First-principles data

Crystal  Case  Method  Remark  Optimal packing density among 3.58, 4.09 and 4.77 (lowest energy per molecule) [molecules/nm²]
Mo(110) (clean surface)  ordered monolayer of the carboxylic acid C7H6O2 (R-COOH → RCOO* + ½ H2, R = phenyl)  BEEF-vdW on rev-vdW-DF2 geometries  this kind of calculation missed its lab check; at one density or more, a carboxylate has bent over, and binds through its carbon too  3.58